formula  symmetry  system  functional  remark  result
(11-20) Sc₂SbTe surface  P6₃/mmc, #194  6.1 Å thick  PBEsol  -  electronic DOS in a window of about ±0.2 eV centered on the Fermi energy 0.685 states/eV per atom
(0001) Al₂Nb₂Ti₃ surface  R-3m, #166  6.7 Å thick  AM05  -  electronic DOS in a window of about ±0.2 eV centered on the Fermi energy 1.558 states/eV per atom
Hf6AlAs2  P-62m  (10-10) surface, 6.3 Å film  PBEsol  -  electronic DOS in a window of about ±0.2 eV centered on the Fermi energy 1.263 states/eV per atom
(100) Al₃Zr₂ surface  Fdd2, #43  7.2 Å thick  PBEsol  -  electronic DOS in a window of about ±0.2 eV centered on the Fermi energy 0.907 states/eV per atom
HfVS2Se2  Cm  -  HSE06+D3(BJ)  -  electronic DOS in a window of about ±0.2 eV centered on the Fermi energy 0.220 states/eV per atom; spin polarization around the Fermi energy 55.58 %; largest atomic spin magnetic moment 1.540 μB
(110) RuW₂Ta₃ surface  P4/mmm, #123  6.8 Å thick  vdW-DF2  -  electronic DOS in a window of about ±0.2 eV centered on the Fermi energy 1.118 states/eV per atom
SnAgSc  P-6m2, #187  -  vdW-DF  -  electronic DOS in a window of about ±0.2 eV centered on the Fermi energy 0.579 states/eV per atom; average vF 4.334 10⁵ m/s
CoHfSi₃  Cmmm, #65  -  BEEF-vdW  -  electronic DOS in a window of about ±0.2 eV centered on the Fermi energy 0.275 states/eV per atom
(101) Al₄Cu₂Fe surface  I4/mmm, #139  7.6 Å thick  HSE06  -  electronic DOS in a window of about ±0.2 eV centered on the Fermi energy 0.462 states/eV per atom
Ni2AuSn  I4/mmm  (101) surface, 8.8 Å film  r2SCAN  -  electronic DOS in a window of about ±0.2 eV centered on the Fermi energy 0.575 states/eV per atom
Co2NiAl4  R3m  -  HSE06  -  electronic DOS in a window of about ±0.2 eV centered on the Fermi energy 0.270 states/eV per atom; spin polarization around the Fermi energy -7.94 %; largest atomic spin magnetic moment 1.714 μB
(110) AuPtScMg surface  F-43m, #216  4.6 Å thick  MS0  doubtful  electronic DOS in a window of about ±0.2 eV centered on the Fermi energy 0.627 states/eV per atom
(010) Zn₅PtY₆ surface  Cmmm, #65  7.4 Å thick  HSE06  -  electronic DOS in a window of about ±0.2 eV centered on the Fermi energy 0.718 states/eV per atom
Rh₃Cr  Pm-3m, #221  -  SCAN+rVV10  -  electronic DOS in a window of about ±0.2 eV centered on the Fermi energy 0.890 states/eV per atom; average vF 5.285 10⁵ m/s; spin polarization around the Fermi energy 24.27 %; largest atomic spin magnetic moment 2.587 μB
(010) MoWTi₂C₄ surface  C2/m, #12  4.6 Å thick  PBEsol  -  electronic DOS in a window of about ±0.2 eV centered on the Fermi energy 0.450 states/eV per atom
(110) VW₂Ta₂C₅ surface  I4/mmm, #139  6.5 Å thick  HSE06  -  electronic DOS in a window of about ±0.2 eV centered on the Fermi energy 0.378 states/eV per atom